Q: What does DFT-PBEsol give for the Nb8Fe(001) surface [Fmmm] (6.8 Å slab)?
A: The work function is 4.72 eV.

Task: estimate the PET-MAD-S 1.6 (machine-learned potential) result for a substitutional Ti impurity at the Sc site (site 3 of 3) in Sc3InN4 [Cmmm] (on 1 of 12 sublattice sites).
Answer: substitution energy 0.69 eV